Computed values

- β-Al0.25In0.25Ga1.5O3/β-AlxIn1−xGaO3 (x = 0.5) heterostructure, strained to β-Al0.5In0.5GaO3 (001): a dielectric-dependent hybrid with spin–orbit coupling (remark: this method failed a lab check: barrier for holes) valence band offset of β-Al0.25In0.25Ga1.5O3 with respect to β-Al0.5In0.5GaO3 -0.146 eV
- RuAl(110) on Al2O3(100) (β-gallia structure): r2SCAN+rVV10 with HSE06 band edges n-type barrier height 2.73 eV
- P6_3/mmc Zr2N2S (0001)/P-3m1 CaMg2As2 (0001) junction: r2SCAN+rVV10 work of interfacial separation 0.985 J m⁻², closest atomic contact across the interface 2.15 Å, interfacial dipole shift 0.628 eV
- AgMg(110) on C-ended Ti3AlC(111) (antiperovskite structure): r2SCAN+rVV10 work of separation (WoS) 3.00 J m⁻², work of adhesion (capped at twice the metal surface energy) 2.18 J m⁻², contact angle 0 degrees, interfacial distance 1.36 Å